the reaction HCOOH* + Cl* → HCOO* + HCl* on Ir(111) precovered with 7.8 Cl per nm², 1.03 nm² cell by harmonic transition-state theory on optB88-vdW//rev-vdW-DF2 (remark: the same calculation in rev-vdW-DF2 missed its lab check on clean surfaces' barriers; the search may have missed a lower arrangement of the layer) → common logarithm of the rate constant of the forward reaction in s⁻¹ per site, at 200 °C and unit coverages 2.9, common logarithm of the rate constant of the forward reaction in s⁻¹ per site, at 300 °C and unit coverages 4.1, common logarithm of the rate constant of the forward reaction in s⁻¹ per site, at 400 °C and unit coverages 4.9, log₁₀(k_−1/s⁻¹), reverse step, per site with θ = 1 for each reacting adsorbate, T = 300 °C 5.8
*CoH(PF3)4 decomposition to *CoH(PF3)3 + *PF3 over the Si-terminated (111) facet of CoSi2 already covered by 8.1 H adatoms per nm², 1.49 nm² cell by harmonic transition-state theory on r2SCAN+rVV10//rev-vdW-DF2 (remark: the same calculation in rev-vdW-DF2 missed its lab check on clean surfaces' barriers; the layer has a lower arrangement that the search missed; only an estimate, as no saddle converged; may be too fast, as any rise to the separated fragments isn't counted) → log₁₀ of the forward rate constant kf (s⁻¹) at 200 °C -5.7, log₁₀ of the forward rate constant kf (s⁻¹) at 300 °C -2.6, log₁₀ of the forward rate constant kf (s⁻¹) at 400 °C -0.4, common logarithm of the reaction probability per surface collision from the gas phase at 300 °C, layer blocking not included -14.2
reaction Mo((CH3)3CN)2(N(CH3)2)2* → Mo(CH3C(CH2)(CH3)N)((CH3)3CN)(N(CH3)2)2* + H* on Si-terminated tetragonal MoSi2(112) precovered with 4.8 H per nm², 1.65 nm² cell by harmonic transition-state theory on r2SCAN+rVV10//rev-vdW-DF2 (remark: the same calculation in rev-vdW-DF2 missed its lab check on clean surfaces' barriers; may be too fast, as any rise to the separated fragments isn't counted) → log₁₀ of the forward rate constant kf (s⁻¹) at 200 °C -5.6, log₁₀ of the forward rate constant kf (s⁻¹) at 300 °C -2.3, log₁₀ of the forward rate constant kf (s⁻¹) at 400 °C 0.0, common logarithm of the reaction probability per surface collision from the gas phase at 300 °C, layer blocking not included 0.0
Hf(NH2)I4* dissociation into HfI4* and NH2* on the Hf/N-terminated HfN(100) surface by harmonic transition-state theory on optB88-vdW//rev-vdW-DF2 (remark: the same calculation in rev-vdW-DF2 missed its lab check on barriers) → log₁₀ of the forward rate constant kf (s⁻¹) at 200 °C 2.0, log₁₀ of the forward rate constant kf (s⁻¹) at 300 °C 3.9, log₁₀ of the forward rate constant kf (s⁻¹) at 400 °C 5.2, log₁₀(k_−1/s⁻¹), reverse step, per site with θ = 1 for each reacting adsorbate, T = 300 °C 3.4
reaction AlH2(N(CH3)3)* → AlH(N(CH3)3)* + H* on Al/Cu-terminated η2-CuAl(001) (axes b < c < a) by harmonic transition-state theory on RPBE//rev-vdW-DF2 → log₁₀ of the forward rate constant kf (s⁻¹) at 200 °C 7.3, log₁₀ of the forward rate constant kf (s⁻¹) at 300 °C 8.4, log₁₀ of the forward rate constant kf (s⁻¹) at 400 °C 9.2, log₁₀(k_−1/s⁻¹), reverse step, per site with θ = 1 for each reacting adsorbate, T = 300 °C 8.5
elementary step SiHBr2* + * → SiHBr* + Br* on Mo5Si3(110) with Si termination by harmonic transition-state theory on rev-vdW-DF2 (remark: this method missed its lab check on barriers) → log₁₀ of the forward rate constant kf (s⁻¹) at 200 °C 4.6, log₁₀ of the forward rate constant kf (s⁻¹) at 300 °C 6.1, log₁₀ of the forward rate constant kf (s⁻¹) at 400 °C 7.1, log₁₀(k_−1/s⁻¹), reverse step, per site with θ = 1 for each reacting adsorbate, T = 300 °C 2.5
reaction Rh(EtCp)(chd)* → Rh(cyclo[C(CHCH3)CHCHCHCH])(chd)* + H* on Rh(211) precovered with 1.1 (EtCp) per nm², 1.78 nm² cell, chd: 1,3-cyclohexadiene by harmonic transition-state theory on optB88-vdW//rev-vdW-DF2 (remark: the same calculation in rev-vdW-DF2 missed its lab check on clean surfaces' barriers; an adsorbate's ring lies on the surface, and has nearly left its metal; DFT didn't follow the whole path; may be too fast, as any rise to the separated fragments isn't counted) → log₁₀ of the forward rate constant kf (s⁻¹) at 200 °C 7.5, log₁₀ of the forward rate constant kf (s⁻¹) at 300 °C 8.5, log₁₀ of the forward rate constant kf (s⁻¹) at 400 °C 9.3
elementary step C2H6* + * → C2H5* + H* on NiAl(100) with Al termination by harmonic transition-state theory on rev-vdW-DF2 (remark: this method missed its lab check on barriers) → log₁₀ of the forward rate constant kf (s⁻¹) at 200 °C 3.2, log₁₀ of the forward rate constant kf (s⁻¹) at 300 °C 4.5, log₁₀ of the forward rate constant kf (s⁻¹) at 400 °C 5.4, log₁₀(k_−1/s⁻¹), reverse step, per site with θ = 1 for each reacting adsorbate, T = 300 °C -0.3, log10 of the reactive sticking probability at 300 °C -7.6
the reaction Si2Cl6* → 2 SiCl3* on Si/Ti-terminated C54-TiSi2(131) (axes a < b < c) by harmonic transition-state theory on RPBE//rev-vdW-DF2 (remark: the path may rise further; only an estimate, as no saddle converged; the reactant is unbound in this method, so this means little) → log₁₀ of the forward rate constant kf (s⁻¹) at 200 °C 4.7, log₁₀ of the forward rate constant kf (s⁻¹) at 300 °C 6.1, log₁₀ of the forward rate constant kf (s⁻¹) at 400 °C 7.1
reaction ZrCp2Cl2* → Zr(cyclo[CCHCHCHCH])CpCl2* + H* on Al-terminated D023-ZrAl3(110) by harmonic transition-state theory on rev-vdW-DF2 (remark: this method missed its lab check on barriers) → log₁₀ of the forward rate constant kf (s⁻¹) at 200 °C 5.4, log₁₀ of the forward rate constant kf (s⁻¹) at 300 °C 6.6, log₁₀ of the forward rate constant kf (s⁻¹) at 400 °C 7.5, log₁₀(k_−1/s⁻¹), reverse step, per site with θ = 1 for each reacting adsorbate, T = 300 °C 3.4, log10 of the reactive sticking probability at 300 °C -2.5
reaction Ni(CO)4* → Ni(CO)3* + CO* on Ni-terminated δ-Ni2Si(100) (axes b < a < c) precovered with 13.4 Si per nm², 1.05 nm² cell by harmonic transition-state theory on RPBE//rev-vdW-DF2 (remark: the surface itself rearranges; may be too fast, as any rise to the separated fragments isn't counted; the reactant is unbound in this method, so this means little) → log₁₀ of the forward rate constant kf (s⁻¹) at 200 °C 6.3, log₁₀ of the forward rate constant kf (s⁻¹) at 300 °C 7.4, log₁₀ of the forward rate constant kf (s⁻¹) at 400 °C 8.2
the reaction Al(CH3)3* → Al(CH3)2* + CH3* on Al/Ir-terminated IrAl(110) precovered with 7.8 Cl per nm², 1.02 nm² cell by harmonic transition-state theory on r2SCAN+rVV10//rev-vdW-DF2 (remark: the same calculation in rev-vdW-DF2 missed its lab check on clean surfaces' barriers; the layer rearranges into a higher form than its reference, and a lower one may exist; it may split as it lands; only an estimate, as no saddle converged) → log₁₀ of the forward rate constant kf (s⁻¹) at 200 °C 8.4, log₁₀ of the forward rate constant kf (s⁻¹) at 300 °C 9.2, log₁₀ of the forward rate constant kf (s⁻¹) at 400 °C 9.8
reaction TiF4* + Al* -> TiF3* + AlF* on aluminum-terminated Al3Ti(110) precovered with 17.1 Al/nm², 1.4 nm² cell by harmonic transition-state theory on optB88-vdW//rev-vdW-DF2 (remark: the same calculation in rev-vdW-DF2 missed its lab check on clean surfaces' barriers; the surface itself rearranges; the layer rearranges into a higher form than its reference, and a lower one may exist; a structure isn't fully relaxed; the barrier may be too low, as DFT didn't follow the whole path; DFT didn't follow the whole path; may be too fast, as any rise to the separated fragments isn't counted) → common logarithm of the rate constant of the forward reaction in s⁻¹ per site, at 200 °C and unit coverages 10.9, common logarithm of the rate constant of the forward reaction in s⁻¹ per site, at 300 °C and unit coverages 11.2, common logarithm of the rate constant of the forward reaction in s⁻¹ per site, at 400 °C and unit coverages 11.3
reaction Mo(C6H6)2* → Mo(cyclo[CCHCHCHCHCH])(C6H6)* + H* on Mo(110) precovered with 9.1 CO per nm², 1.75 nm² cell by harmonic transition-state theory on rev-vdW-DF2 (remark: this method missed its lab check on clean surfaces' barriers; the program warned about an electronic state; the barrier may be too low, as DFT didn't follow the whole path; DFT didn't follow the whole path; may be too fast, as any rise to the separated fragments isn't counted) → log₁₀ of the forward rate constant kf (s⁻¹) at 200 °C 5.0, log₁₀ of the forward rate constant kf (s⁻¹) at 300 °C 6.3, log₁₀ of the forward rate constant kf (s⁻¹) at 400 °C 7.3
CH3I* → CH3* + I* on Al/Cu-terminated θ-CuAl2(101) by harmonic transition-state theory on RPBE//rev-vdW-DF2 → log₁₀ of the forward rate constant kf (s⁻¹) at 200 °C 3.5, log₁₀ of the forward rate constant kf (s⁻¹) at 300 °C 5.0, log₁₀ of the forward rate constant kf (s⁻¹) at 400 °C 6.1, log₁₀(k_−1/s⁻¹), reverse step, per site with θ = 1 for each reacting adsorbate, T = 300 °C -8.4, log10 of the reactive sticking probability at 300 °C -10.5
step in which adsorbed TiI4 and adsorbed SiCl3 react to give adsorbed TiI3 and adsorbed SiCl3I on Si/Ti-terminated Ti5Si3(0001) by harmonic transition-state theory on RPBE//rev-vdW-DF2 (remark: the program warned about an electronic state; the barrier may be too low, as DFT didn't follow the whole path) → common logarithm of the rate constant of the forward reaction in s⁻¹ per site, at 200 °C and unit coverages -5.1, common logarithm of the rate constant of the forward reaction in s⁻¹ per site, at 300 °C and unit coverages -2.0, common logarithm of the rate constant of the forward reaction in s⁻¹ per site, at 400 °C and unit coverages 0.1, log₁₀(k_−1/s⁻¹), reverse step, per site with θ = 1 for each reacting adsorbate, T = 300 °C -3.3